We ran vdW-DF2 on AlMe2Cl adsorbed on the bare Cu(111) surface (coverage 1.14 per nm², intact) and found that its closest bonding distance of adsorbate Cl to surface Cu is 2.67 Å.